Computed values

According to LAK on r²SCAN geometries, a Zn atom (bonded to 4 O; to 5 O without the defect; 3.28 Å from the defect) at an O vacancy holding two H (charge +2; as one H on metal and a hydroxyl; the missing O was bonded to 1 In, 1 Ga and 2 Zn; nearest metals Ga at 1.8 Å, Zn at 2.1 Å, In at 2.3 Å, Zn at 2.5 Å and Zn at 3.3 Å) in amorphous InGaZnO₄ generated with a cooling rate of 270 K/ps (remark: such values missed their lab check; a learned potential made the glass) has a ⁶⁷Zn quadrupolar coupling constant C_Q of 21.7 MHz.